When Li$_2$ZnSn$_2$ in I4$_1$/amd, No. 141 is calculated with r2SCAN, the free-carrier plasma energy without interband screening is 1.96 eV, the smallest principal value of unscreened ħω_p is 1.89 eV, the position of the lowest plasmon resonance is 12.92 eV, the absorptance averaged over the solar spectrum in the opaque limit is 48 %, the luminous transmittance T$_{lum}$ for a 10 nm thin film is 18 % and the width of the energy range where the principal components of Re ε differ in sign is 0.00 eV.